{"compound": "gas-phase dissociative electron attachment e⁻ + InMe(OMe)2 → InMe(OMe)⁻ + OCH3", "method": "ωB97M-V//ωB97X-D3(BJ)", "remark": "not checked against measurements", "minimum energy thermochemically required for the reaction at 0 K [eV]": 1.32}
{"compound": "bixbyite In2O3", "system": "vacancy-magnesium pair (Vac_{O}–Mg_{In}), charge +2, spin 1/2, on the In site with 6 O at a mean 2.19 Å, about C1 symmetry, nucleus: In with 6 O at 2.15 to 2.26 Å, 2.26 Å from the atom with the most spin", "method": "r²SCAN on HSE06 geometries", "NQCC of ¹¹⁵In [MHz]": 134, "net spin within the atom's Voronoi cell [electrons]": -0.004}
{"compound": "amorphous 1:1:2 indium-gallium-zinc oxide", "system": "O atom (neighbours Zn at 1.88 Å (which has 3 O), Zn at 2.02 Å (4 O), In at 2.18 Å (5 O), Zn at 2.19 Å (4 O); 2.6 Å from the defect) at an O vacancy (charge +1; the missing O was bonded to 2 In and 2 Zn; nearest metals In at 2.0 Å, Zn at 2.0 Å, In at 2.5 Å, Zn at 2.6 Å and Zn at 3.5 Å)", "method": "r²SCAN", "remark": "not checked against measurements; a learned potential made the glass; this form is never the stable one in HSE06", "¹⁷O isotropic hyperfine coupling constant [MHz]": -23.1, "principal value of A(¹⁷O) with the smallest magnitude [MHz]": -15.3, "intermediate-magnitude principal component of the oxygen-17 hyperfine interaction [MHz]": -15.4, "principal ¹⁷O hyperfine coupling constant of largest magnitude [MHz]": -38.6}
{"compound": "ScCu4Sn", "space_group": "F-43m", "system": "DFT-r2SCAN optimised crystal structure", "method": "r²SCAN", "remark": "the lattice has imaginary phonons at 295 K in one or more functionals", "ρ₀ × λ, isotropic constant electron mean free path [×10⁻¹⁶ Ω m²]": 12.4}
{"compound": "AlN:Zn,O (rock salt, Zn cation fraction 8.33%, O anion fraction 8.33%)", "system": "zero pressure, one Al44Zn4N44O4 SQS", "method": "HSE06 on r²SCAN+rVV10 geometries", "remark": "the same calculation in r2SCAN+rVV10 missed its lab check", "relative energy with respect to the wurtzite phase [meV per formula unit]": 323.5}
{"compound": "single Mg atom on freestanding pristine monolayer MoTe2 in the 1H phase", "method": "RPBE on r²SCAN+rVV10 geometries", "remark": "the same calculation in r2SCAN+rVV10 missed its lab check", "−ΔE_ads at the most stable site, relative to the free atom [eV]": 0.01, "saddle-point energy for passing through, measured from the free-atom limit [eV]": 2.40}
{"compound": "SiOCH, modeled as methylated amorphous SiO2 with 2.8 Si-CH3 and 1.4 OH per nm²", "system": "reaction O-[C3H9Si]* + Ir(acac)3 → O-Ir(acac)2* + [C3H9Si]acac (Ir(acac)3 = tris(acetylacetonato)iridium) at a full inhibitor layer of (dimethylamino)trimethylsilane (bound by SiMe3(NMe2) + H* → SiC3H9* + C2H7N; 0.7 per nm²), surface cell area 1.45 nm², p = 10 Pa", "method": "transition-state theory on r²SCAN+rVV10", "remark": "not checked against measurements; crowded by its periodic images; from a constrained structure, not a true saddle; one patch of a glass that a learned potential made; the slab may have a lower form; with estimated vibrations", "log10 of the prefactor of the reaction from the adsorbed state in s⁻¹ at 250 °C": 10.5, "log10(k/s⁻¹) from the adsorbed state at 250 °C": -29.8}
{"compound": "the reaction TiCl4* + SiCl3* → TiCl3* + SiCl4* on Si-terminated TiSi(210) (axes b < c < a)", "method": "harmonic transition-state theory on optB88-vdW//rev-vdW-DF2", "remark": "the same calculation in rev-vdW-DF2 missed its lab check on barriers", "base-10 logarithm of the per-site forward rate constant in s⁻¹ at 200 °C and unit coverages": -9.1, "base-10 logarithm of the per-site forward rate constant in s⁻¹ at 300 °C and unit coverages": -5.3, "base-10 logarithm of the per-site forward rate constant in s⁻¹ at 400 °C and unit coverages": -2.7, "log10 of the backward rate constant in site⁻¹ s⁻¹ at 300 °C and unit coverages": 8.0}
{"compound": "Si(001) surface with a 2×1 surface unit cell and H termination", "system": "reaction Ge2H6(g) + H* → GeH3* + GeH4(g) (exchange with a surface group; the molecule's Ge atom gives one of its own H atoms to the leaving group, and takes the surface's) at a surface Ge atom next to Ge, cell cross-section 2.36 nm² parallel to the surface", "method": "transition-state theory on HSE06-D3(BJ)//r²SCAN+rVV10", "remark": "not checked against measurements", "base-10 logarithm of the per-site rate (s⁻¹, per free site) of barrier crossing from the gas at 1 Torr and 400 °C": -5.8, "base-10 logarithm of the per-site rate (s⁻¹, per free site) of barrier crossing from the gas at 1 Torr and 600 °C": -3.7, "base-10 logarithm of the per-site rate (s⁻¹, per free site) of barrier crossing from the gas at 1 Torr and 800 °C": -2.3, "base-10 logarithm of the per-site rate (s⁻¹, per free site) of barrier crossing from the gas at 1 Torr and 1000 °C": -1.3, "log10 of the rate constant in s⁻¹ from the adsorbed state at 400 °C": 1.5, "log10 of the rate constant in s⁻¹ from the adsorbed state at 600 °C": 4.3}
{"compound": "dangling bond on an O atom bonded to one Si, near the interface between SiO2 and Si(001), model 2", "system": "3.4 Å into the amorphous SiO2 from interface 2, total charge 0, reaction: O-H → bare O + H in a nearby bond", "method": "HISS + transition-state theory with a kT/h prefactor", "remark": "one path at one site in one model; an end point may not be fully relaxed; not checked against measurements", "log10 kf (kf in s⁻¹, ZPE-corrected) at 125 °C": -34.4, "log10 kf (kf in s⁻¹, ZPE-corrected) at 400 °C": -14.8}
{"compound": "5-layer stack of BN in Ab Bc Ab Ba Ac stacking", "system": "stacking written from the bottom layer up, anion sites capitalized", "method": "DFT-LDA", "remark": "not checked against measurements", "perpendicular separation of neighbouring atomic planes across the gap between layers 1 and 2 from the bottom [Å]": 3.226, "perpendicular separation of neighbouring atomic planes across the gap between layers 2 and 3 from the bottom [Å]": 3.227, "perpendicular separation of neighbouring atomic planes across the gap between layers 3 and 4 from the bottom [Å]": 3.248, "perpendicular separation of neighbouring atomic planes across the gap between layers 4 and 5 from the bottom [Å]": 3.223}
{"compound": "Ge-alloyed polar Pca2₁ ZrO2 with Ge on 6.25% of cation sites", "system": "(111)-oriented film at -2% epitaxial strain, biaxial, one Zr30Ge2O64 special quasirandom structure, uniform switching in which polar layers become spacers and vice versa", "method": "r²SCAN", "remark": "the same calculation in r2SCAN+rVV10 missed its lab check; probably an upper bound; real films switch at far lower fields", "intrinsic coercive field for forward switching, from the steepest slope of the energy path [MV/cm]": 6.8, "intrinsic coercive field from max. dE/dP along the path, backward switching [MV/cm]": 6.9}